Q: What does DFT (PBEsol) give for tetragonal SnGe3 (I-42d)?
A: The volume is 26 Å³/atom.

Q: What does HSE06 hybrid DFT give for monoclinic NbBa2Li3N4 (C2/c)?
A: The volume is 15 Å³/atom.